Simulation summary

formula	space group	theory	avg. distance from Ru to its 8 NNs [Å]	avg. distance from Pt to its 8 NNs [Å]
Sc8RuPtPd4Zn2	C2/m	r2SCAN	2.797	2.835